Calculated properties

Rh2In2Sn in P-3m1, #164, (10-10) surface plane, 3.8 Å thick layer by r²SCAN => work function 4.28 eV
SrB6 in Pm-3m, (110) surface, 14.8 Å film by PBEsol => work function 4.94 eV [experiment: SrB6 (Pm-3m): work function 2.7 eV (effective Richardson value, thermionic emission)]
Ti3Sn in Cmcm, #63, (110) surface plane, 10.0 Å thick layer by HSEsol => work function 4.69 eV
RhPt8Pd2 in C2/m, #12, (100) surface plane, 20.3 Å thick layer by r²SCAN+SOC => work function 5.00 eV